Simulation summary

We ran vdW-DF-cx on a sheet of magnesium wolframate in #15 (2-layer) and found that its hole mass (harmonic mean over directions) is 1.010 m_e.
When a neutral missing palladium atom (next to 3 Si) in Pd3Sr3Si in #2 (28 atoms/cell) is calculated with r2SCAN, the density of states within about 0.4 eV of the Fermi level is 0.469 states/eV per atom.